Computed values

thermal ALD of Co on Co(0001) from Co(tmeda)Cl2, then Si2H6, doses: 10 Pa for 2 s then 100 Pa for 10 s, with 5 s purges, tmeda: tetramethylethylenediamine | a mean-field microkinetic model on r2SCAN+rVV10//rev-vdW-DF2 (worse than guessing on published processes) (remark: this model missed its lab check; the model has no sink for the precursor's carbon, so any that stays limits growth; some by-products' volatility is assumed; saturation is unsure, as dense layers rebuild the surface; no growth of Co, with solid SiC favoured; that may be false, as this functional puts deposition too far uphill) | net Co growth per cycle (200 °C): 0.00 atoms/nm²